Simulation summary

MgB (R-3m) by HSE03 → electronic density of states near the Fermi level (within about 0.2 eV) 0.163 states/eV per atom, mean magnitude of the group velocity on the Fermi surface 8.157 10⁵ m/s
BaAu<sub>2</sub>Ga<sub>2</sub> (I4/mmm, tetragonal), +1.5% uniaxial strain along [001] by vdW-DF-C09 → electronic density of states near the Fermi level (within about 0.2 eV) 0.577 states/eV per atom
AgGaTe2 (R3m), on the lattice of AgInTe2 by r2SCAN → electronic density of states near the Fermi level (within about 0.2 eV) 0.220 states/eV per atom, mean magnitude of the group velocity on the Fermi surface 2.965 10⁵ m/s
YHfAl (P4/nmm) by r2SCAN → electronic density of states near the Fermi level (within about 0.2 eV) 0.870 states/eV per atom, direction-averaged Drude plasma frequency 2.742 eV, in-plane Drude plasma frequency 2.869 eV, Drude plasma frequency for light polarized along c 2.468 eV, orientation-averaged ρλ product 19.70 10⁻¹⁶ Ω m², ρλ perpendicular to the c-axis 19.00 10⁻¹⁶ Ω m²
Ni2PdS4 (Cmmm), at 3 GPa by PBEsol → electronic density of states near the Fermi level (within about 0.2 eV) 0.572 states/eV per atom
CaIrRhO<sub>6</sub> (P312, trigonal) by MS-PBEl → electronic density of states near the Fermi level (within about 0.2 eV) 0.592 states/eV per atom, spin polarisation near the Fermi level 70.51 %, largest atomic spin magnetic moment 0.842 μ_B
ordered V<sub>2</sub>In<sub>0.5</sub>Ga<sub>0.5</sub>C (P-6m2, hexagonal) by HSE06 → electronic density of states near the Fermi level (within about 0.2 eV) 0.435 states/eV per atom
TaRu<sub>5</sub> (Cmmm, orthorhombic), on the lattice of TaNi5 by HSE06 → electronic density of states near the Fermi level (within about 0.2 eV) 0.602 states/eV per atom
LaMn<sub>2</sub>GeSi (I4mm, tetragonal) by vdW-DF → electronic density of states near the Fermi level (within about 0.2 eV) 0.729 states/eV per atom, spin polarisation near the Fermi level -35.68 %, largest atomic spin magnetic moment 2.171 μ_B
MgGa<sub>2</sub>Ge (P4/mmm, tetragonal) by HSE06 (remark: doubtful: the k-mesh, or the interpolation on it, may be too coarse) → electronic density of states near the Fermi level (within about 0.2 eV) 0.329 states/eV per atom, mean magnitude of the group velocity on the Fermi surface 9.440 10⁵ m/s
MoPt2-type VNi<sub>2</sub>, +3% uniaxial strain along [001], other dimensions held by HSE06 → electronic density of states near the Fermi level (within about 0.2 eV) 0.594 states/eV per atom, mean magnitude of the group velocity on the Fermi surface 5.051 10⁵ m/s, strain-induced change in total energy 10.93 meV atom⁻¹, axial stress under uniaxial loading (tensile positive) 10.22 GPa
Nb3Co2Cu (P-3m1), -1% uniaxial strain along [11-20] by HISS → electronic density of states near the Fermi level (within about 0.2 eV) 0.488 states/eV per atom, strain-induced change in total energy 1.233 meV atom⁻¹, axial stress under uniaxial loading (tensile positive) -2.775 GPa
CrCu5 (P4/mmm) by r2SCAN (remark: not the ground state; doubtful) → electronic density of states near the Fermi level (within about 0.2 eV) 0.501 states/eV per atom
LiBa2TiO6 (Fm-3m), on the lattice of LiBa2RuO6 by SOGGA (remark: doubtful: a missing or small moment may come from starting with too little spin, or none) → electronic density of states near the Fermi level (within about 0.2 eV) 1.234 states/eV per atom, largest atomic spin magnetic moment 0.000 μ_B
CaPtCu<sub>2</sub> (R3m, rhombohedral) by PBEsol → electronic density of states near the Fermi level (within about 0.2 eV) 0.371 states/eV per atom, mean magnitude of the group velocity on the Fermi surface 6.417 10⁵ m/s, Voigt–Reuss–Hill shear modulus 31.10 GPa, VRH-averaged elastic modulus E 80.86 GPa, elastic modulus C<sub>11</sub> 171.6 GPa, elastic modulus C<sub>12</sub> 63.30 GPa
TaHfW<sub>3</sub> (I4mm, tetragonal) by rMS-RPBEl → electronic density of states near the Fermi level (within about 0.2 eV) 0.862 states/eV per atom
IrB<sub>2</sub> (iridium diboride) (Pmmn, orthorhombic) by HSE06 → electronic density of states near the Fermi level (within about 0.2 eV) 0.216 states/eV per atom
ScCoFeGe<sub>2</sub> (I-4m2, tetragonal), -1.5% biaxial strain in the (001) plane by rMS-RPBEl → electronic density of states near the Fermi level (within about 0.2 eV) 0.549 states/eV per atom, strain-induced change in total energy 5.224 meV atom⁻¹, ⟨σ<sub>∥</sub>⟩ (tension positive) -3.501 GPa
SrNiBr6 (R-3m) by SCAN → electronic density of states near the Fermi level (within about 0.2 eV) 0.187 states/eV per atom
MgMoPd<sub>6</sub> (P4/mmm, tetragonal) by r2SCAN → electronic density of states near the Fermi level (within about 0.2 eV) 0.451 states/eV per atom
Ti3S2Se2Te2 (P3m1) by HSE06+D3(BJ) → electronic density of states near the Fermi level (within about 0.2 eV) 0.234 states/eV per atom
TiNiCuAl (F-43m, cubic), at 8 GPa by BEEF-vdW → electronic density of states near the Fermi level (within about 0.2 eV) 0.500 states/eV per atom, mean magnitude of the group velocity on the Fermi surface 3.104 10⁵ m/s
ZrV<sub>2</sub>Ru<sub>3</sub> (P4/mmm, tetragonal) by HSE12s → electronic density of states near the Fermi level (within about 0.2 eV) 0.475 states/eV per atom
RuAl<sub>7</sub> (Cmmm, orthorhombic) by r2SCAN → electronic density of states near the Fermi level (within about 0.2 eV) 0.459 states/eV per atom, Voigt–Reuss–Hill shear modulus 46.45 GPa, VRH-averaged elastic modulus E 123.9 GPa, Poisson's ratio (Voigt–Reuss–Hill average) 0.334, v<sub>L</sub> (polycrystal) 6.795 km/s, polycrystalline shear wave velocity 3.395 km/s
ordered Au<sub>2</sub>AgZn<sub>0.5</sub>Cd<sub>0.5</sub> (I4/mmm, tetragonal), +2% uniaxial strain along [110] by r²SCAN+SOC → electronic density of states near the Fermi level (within about 0.2 eV) 0.284 states/eV per atom
Pd<sub>3</sub>Rh (Pm-3m, cubic), on the lattice of Pd3Ag by PBEsol+SOC → electronic density of states near the Fermi level (within about 0.2 eV) 1.963 states/eV per atom
NbZn2Ga (P4/mmm), -1.5% uniaxial strain along [100] by BEEF-vdW → electronic density of states near the Fermi level (within about 0.2 eV) 0.227 states/eV per atom, mean magnitude of the group velocity on the Fermi surface 7.053 10⁵ m/s, strain-induced change in total energy 2.148 meV atom⁻¹, axial stress under uniaxial loading (tensile positive) -2.628 GPa
CoGe (Pnma), -2% biaxial strain in the (010) plane by MS-B86bl → electronic density of states near the Fermi level (within about 0.2 eV) 0.760 states/eV per atom
NbNiSn (F-43m, cubic) by r2SCAN → electronic density of states near the Fermi level (within about 0.2 eV) 1.148 states/eV per atom, mean magnitude of the group velocity on the Fermi surface 2.412 10⁵ m/s, direction-averaged Drude plasma frequency 3.496 eV, orientation-averaged ρλ product 11.02 10⁻¹⁶ Ω m²
HfIrCu (Cmcm), +1.6% biaxial strain in the (010) plane by vdW-DF3-opt1 → electronic density of states near the Fermi level (within about 0.2 eV) 0.567 states/eV per atom, strain-induced change in total energy 5.966 meV atom⁻¹, ⟨σ<sub>∥</sub>⟩ (tension positive) 4.195 GPa
TaNi<sub>3</sub>Al<sub>2</sub> (P4/mmm, tetragonal) by LDA → electronic density of states near the Fermi level (within about 0.2 eV) 0.632 states/eV per atom
V<sub>5</sub>Sn (Cmmm, orthorhombic) by HSE06 → electronic density of states near the Fermi level (within about 0.2 eV) 0.532 states/eV per atom